Simulation summary

a-SiO$_{2}$ with an OH site density of 4.1 sites/nm², reaction O-H* + HfCp2Cl2 → O-Hf(C5H5)2Cl* + HCl (HfCp2Cl2 = dichlorobis(cyclopentadienyl)hafnium), A = 1.45 nm² per cell by r2SCAN+rVV10 (remark: this method missed its lab check on barriers; a lower path may exist; one patch of a glass that a learned potential made; the adsorbed and transition states count from slightly different forms of the surface; the slab has a lower form) -> activation barrier relative to the adsorbed state 0.87 eV